Computed values

formula & symmetry & method & result \\
\hline
MgNiF4 & Cmmm & r2SCAN+U & mean local plus induced spin moment per Ni atom 2 μB \\
Ag$_{3}$OsCl$_{2}$F$_{6}$ & No. 12 & r²SCAN & mean local plus induced spin moment per Os atom 3 μB \\